Computed values

| formula | symmetry | functional | lattice constant a [Å] | lattice constant c [Å] | density [g/cm³] | mean distance to the nearest neighbour [Å] | mean distance from Hf to its 12 nearest neighbours [Å] |
|---|---|---|---|---|---|---|---|
| Zn6VHf | P4/mmm, No. 123 | DFT-PBE | 3.939 | 7.820 | 8.510 | 2.719 | 2.832 |